r2SCAN+rVV10 gives wurtzite ZnS containing 33.3 at.% calcium relative to total cations (no applied stress, one SQS realization with cell contents Zn₃₂Ca₁₆S₄₈) a mean Bader charge of Zn of 0.96 e, a mean Bader charge of Ca of 1.51 e and a mean Bader charge of S of -1.14 e.

r2SCAN+rVV10 predicts that the non-polar Pbcn phase of Hf₀.₅Zr₀.₅O₂ with 6.25% of the cations replaced by Zn and 6.25% by W (no applied stress, one SQS realization with cell contents Hf₁₄Zr₁₄Zn₂W₂O₆₄) has a mean Bader charge of Zn of 1.42 e, a mean Bader charge of Hf of 2.73 e, a mean Bader charge of Zr of 2.70 e, a mean Bader charge of W of 3.17 e and a mean Bader charge of O of -1.33 e.

r2SCAN+rVV10 predicts that rock salt ZnO with Li on 16.7% of the cation sites and Ga on 16.7% of the cation sites (stress-free, one quasi-random Zn32Li8Ga8O48 cell) has a mean Bader charge of Zn of 1.33 e, a mean Bader charge of Ga of 1.97 e, a mean Bader charge of Li of 0.90 e and a mean Bader charge of O of -1.37 e.

r2SCAN+rVV10 predicts that ZnO in the flat-layer P6_3/mmc-type hexagonal structure (planarity imposed), 8.33% of cation sites occupied by Ca (pinned to the wurtzite polymorph's (0001) surface mesh, biaxial in-plane strain of -1%, cation disorder from a single Zn₄₄Ca₄O₄₈ SQS) has a mean Bader charge of Zn of 1.29 e, a mean Bader charge of Ca of 1.52 e and a mean Bader charge of O of -1.31 e.